Compound & Space group & System & Theory & Remark & Result \\
\hline
calcium gold antimonide (CaAuSb) & #186 & - & rVV10 & doubtful: it includes the strain energy of another functional's geometry & formation enthalpy -0.77 eV atom⁻¹ \\
SnGe$_8$C & #8 & - & GFN1-xTB (tight binding) & - & DOS near E$_F$ (about ±0.4 eV) 0.179 states/eV per atom \\
Cs3TlCd2Ti2O8 & P-4 & - & DFT-LDA & doubtful & directional harmonic mean hole mass ⟨1/m$_h$*⟩⁻¹ 2.252 m₀ \\
PuGe3 & Pm-3m & (111) surface, 4.8 Å film & PBEsol+SOC & not the ground state & specific surface energy 1.17 J/m2 \\
scandium arsenide (Sc$_2$As) & #129 & - & MACE-MPA-0 (machine-learned potential) & - & B$_0$ 85 GPa \\
magnesium scandium selenide (MgScSe$_2$) & #160 & Cl dopant on a Se site (ClSe) (site 1 of 2), 1/14 substitution & r²SCAN+SOC & - & DOS near E$_F$ (about ±0.4 eV) 0.500 states/eV per atom \\
LaOH (110) & #216 & film 6.0 angstroms in thickness & r²SCAN & - & electron affinity 1.03 eV \\
Al$_3$Au$_2$NiZrSc$_2$ & - & (010)-oriented slab, ~12 Å thick ({10-10} of the parent hexagonal lattice), outermost Au replaced by Hg & HSE & - & DOS near E$_F$ (about ±0.2 eV) 0.393 states/eV per atom \\